{"formula": "first transition state in the aqueous cleavage of the Si-C bond of SiF3-C(SiH3)3 (a cluster model of SiC or SiCO) by HF", "case": "3 further explicit waters, etchant at 1 mol/L, associative path; at this point: Si-F forms and H transfer", "xc": "ωB97M-V/SMD//B3LYP-D4", "Wiberg bond index of the Si–C bond to the leaving group": 0.80, "IAO net charge q(Si) of the central atom [e]": 1.98, "IAO atomic charge on the departing C atom [e]": -1.46, "WBI(Si–F, forming)": 0.12}
{"formula": "amorphous GaZnO_x (Ga/Zn = 1/2)", "case": "Ga atom (neighbours O at 1.87, 1.89, 1.95 and 2.12 Å; H at 1.73 Å; nearest metal Zn at 2.69 Å; 1.73 Å from the defect) at an O vacancy holding one H (charge +1; as H on metal; the missing O was bonded to 2 Ga and 1 Zn; nearest metals Zn at 1.9 Å, Ga at 2.0 Å, Ga at 2.4 Å, Zn at 3.2 Å and Ga at 3.3 Å)", "xc": "r²SCAN", "remark": "such values missed their lab check; a learned potential made the glass", "⁷¹Ga quadrupole coupling C_Q (eQV_zz/h) [MHz]": -24.8, "EFG asymmetry parameter η": 0.47}
{"formula": "zinc-blende ZnS(110), with one H2S for each top Zn, a third of them split into SH and H", "case": "band of the less bonded S-H stretch of hydrogen-bonded SH2 bonded to Zn (one mode per cell) at the reacting site before the step S-H* + SiMe3(NMe2) → S-SiMe3* + HNMe2, 1.2 nm² cell", "xc": "r2SCAN+rVV10", "band position (harmonic approximation) [cm^-1]": 2447, "harmonic frequency ω of the deuterated analog (D for H) [cm^-1]": 1757}
{"formula": "anatase TiO2 (I41/amd) with Cl on 1.56% of the O sites (9.1×10²⁰ cm⁻³)", "case": "periodic array of neutral dopants, at the undoped r2SCAN lattice, site symmetry m, no spin-orbit coupling", "xc": "LAK on r2SCAN geometries", "remark": "the same calculation in HSE06 missed its lab check; another form is close in energy, and other methods may prefer it", "theoretical ΔEg on doping (host-like band edges) [eV]": 0.101}
{"formula": "single W atom adsorbed at the B step edge (triangular microfacet) of Ru(0001)", "xc": "r2SCAN+rVV10", "remark": "this method missed its lab check on barriers; the adatom is metastable, as it's lower once it enters or rearranges the surface; the program warned about an electronic state; the slab's magnetism may be an artefact", "terrace migration energy for hopping, upper terrace [eV]": 0.634, "activation energy for adatom hopping along the foot of the step [eV]": 0.878, "E_hop for descent over the step (from the upper edge) [eV]": 1.144, "Ehrlich-Schwoebel (ES) barrier, hopping mechanism, as descent saddle minus terrace saddle [eV]": 0.758, "activation energy for step descent via the exchange mechanism, starting at the upper edge [eV]": 0.458}
{"formula": "clean InAs(001)-β2(2×4)", "case": "reaction H2(g) → H* + H* (dissociative adsorption) at the two atoms of one dimer (bare As and bare As), the dimer is a top one, 2.96 nm² cell", "xc": "rev-vdW-DF2//r2SCAN+rVV10", "remark": "not checked against measurements", "adsorption energy before reaction (negative if bound) [eV]": -0.08, "energy change on going from the separated reactants to the product [eV]": 0.80}
{"formula": "interstitial H near the interface of GeO2 on Ge(001)", "case": "0.3 Å into the amorphous GeO2 from interface 1, bonded to 1 O at charge +1, bonded to 1 Ge at charge -1, Fermi level at the VBM of Ge, against H2 molecules", "xc": "HSE06", "remark": "one site in one model; not checked against measurements", "E_form(q = +1) [eV]": 0.11}
{"formula": "diffusion of the Ni vacancy along the coincidence interface of NiAl(110) with N-terminated wurtzite AlN(000-1)", "case": "domain-matched at 8:11 surface unit cells, 12.4° twist, AlN carrying strains of 3.7% and -2.7%", "xc": "GGA-PBEsol", "remark": "the same calculation in r2SCAN missed its lab check; an idealized interface", "defect formation energy at the boundary minus that of the same defect in bulk NiAl [eV]": -1.04}
{"formula": "reaction Rh(CH2CHCH2)(CO)2* → Rh(CH2CHCH)(CO)2* + H* on Si-terminated MnP-type RhSi(011) (axes b < a < c) precovered with 7.6 Cl per nm²", "case": "A = 1.58 nm²", "xc": "RPBE//rev-vdW-DF2", "remark": "the layer rearranges into a higher form than its reference, and a lower one may exist; the barrier may be too low, as DFT didn't follow the whole path; the reactant is unbound in this method, so this means little", "ETS − EIS, with the adsorbed reactant as initial state [eV]": 0.82}
{"formula": "α-cristobalite SiO2(101) with 4.9 single silanols per nm²", "case": "band of the antisymmetric C-H stretch of CH3 bonded to Hf (2 modes per cell) at the reacting site after the step O-H* + HfCp2Me2 → O-Hf(C5H5)2Me* + CH4, 1.6 nm² cell", "xc": "rev-vdW-DF2", "remark": "the product may have lower forms", "d_avg of the bonds involved in the stretching mode [angstrom]": 1.105}
{"formula": "m-hafnium oxide", "case": "titanium replacing hafnium complexed with sulfur replacing oxygen, ground-state configuration in each charge state", "xc": "HSE06", "remark": "the supercell may bias an open shell's anisotropy; its two charges lie on unlike sites or axes; not checked against measurements", "thermodynamic transition level ε(0/-1) relative to the valence band maximum at a hydrostatic volumetric strain of -1.5% [eV]": 3.759, "thermodynamic transition level ε(0/-1) relative to the valence band maximum at a hydrostatic volumetric strain of +1.5% [eV]": 3.923, "(0/-1) charge transition level above the VBM at -2% biaxial strain in the (001) plane [eV]": 4.232, "(0/-1) charge transition level above the VBM at +2% biaxial strain in the (001) plane [eV]": 3.635, "thermodynamic transition level ε(0/-1) relative to the valence band maximum, uniaxial stress along [100] giving -1% strain [eV]": 3.866, "thermodynamic transition level ε(0/-1) relative to the valence band maximum, uniaxial stress along [100] giving +1% strain [eV]": 3.813}
{"formula": "amorphous In-Ga-Zn oxide (In:Ga:Zn = 1:3:6)", "case": "O atom (bonded to 2 In and 2 Zn; 3.72 Å from the defect) at an O vacancy (charge 0; the missing O was bonded to 3 In and 1 Zn; nearest metals In at 2.0 Å, Zn at 2.4 Å, In at 2.5 Å, In at 2.5 Å and In at 3.0 Å)", "xc": "HSE06 on r2SCAN geometries", "remark": "such values missed their lab check; a learned potential made the glass; it may ionize in a larger cell", "NQCC C_Q for ¹⁷O [MHz]": -2.02}